According to r2SCAN, rhombohedral Co8CrZr3 [R3m] has a formation enthalpy of -0.17 eV per atom.
At the r2SCAN level, Zr2Zn2In [Cmmm] shows a formation enthalpy of -0.41 eV per atom.
At the r2SCAN level, tetragonal Pt2RuZr [P4/mmm] shows a formation enthalpy of -0.84 eV per atom.
At the r2SCAN level, Zr12In3Sb [Pmmm] shows a formation enthalpy of -0.33 eV per atom.
According to r2SCAN, Sr2NF [I41/amd] has a formation enthalpy of -2.06 eV per atom.
According to r2SCAN, tetragonal Cu2InLa2 [P4/mbm] has a formation enthalpy of -0.37 eV per atom.
At the r2SCAN level, tetragonal IrNiScSi3 [I4/mmm] shows a formation enthalpy of -0.78 eV per atom.
According to r2SCAN, monoclinic AgAsCa [P2_1/m] has a formation enthalpy of -0.89 eV per atom.
At the r²SCAN+U level, cubic CrCu6O8 [Pm-3] shows a formation enthalpy of -0.95 eV per atom.
According to r²SCAN+rVV10, trigonal Mo3S2Te4 [P3m1] has a formation enthalpy of -0.45 eV per atom.
According to r²SCAN+rVV10, KAs2 [C2/m] has a formation enthalpy of -0.46 eV per atom. When KAs2 (phase not stated) is measured, the formation enthalpy is -127.2 kJ/mol (298 K).
According to r²SCAN+rVV10, orthorhombic F4OSeTl2 [Cmcm] has a formation enthalpy of -1.71 eV per atom.
At the r²SCAN+rVV10 level, rhombohedral BaBrCaP [R3m] shows a formation enthalpy of -1.80 eV per atom.
According to r²SCAN+rVV10, Ba2HfS4 [I4/mmm] has a formation enthalpy of -2.26 eV per atom.
According to r2SCAN, orthorhombic HfRh [Immm] has a formation enthalpy of -0.94 eV per atom. In the lab, HfRh (phase not stated) shows a formation enthalpy of -191.6 kJ/mol (standard enthalpy, calorimetry at 1400 K, high-temperature mixing calorimetry).
According to r2SCAN, tetragonal Al4MgNi15 [P4/mmm] has a formation enthalpy of -0.34 eV per atom.
At the r2SCAN level, Ti4V2C3As3 [C2/c] shows a formation enthalpy of -0.89 eV per atom.
At the r2SCAN level, monoclinic AlHfZn11 [C2/m] shows a formation enthalpy of -0.09 eV per atom.
According to r2SCAN, CrPdAu2 [P4/mmm] has a formation enthalpy of -0.15 eV per atom.
At the r²SCAN+rVV10 level, monoclinic Br2ISc [C2/m] shows a formation enthalpy of -1.78 eV per atom.
At the r²SCAN+rVV10 level, trigonal AgBr6NaRu [P-31c] shows a formation enthalpy of -0.66 eV per atom.
According to r2SCAN, orthorhombic B2Rh2Sr [Fddd] has a formation enthalpy of -0.65 eV per atom.
At the r²SCAN+rVV10 level, monoclinic AsCd2Cl2 [P2_1/c] shows a formation enthalpy of -0.91 eV per atom.
At the r²SCAN+U+rVV10 level, orthorhombic Cl4Cu2K [Fddd] shows a formation enthalpy of -1.11 eV per atom.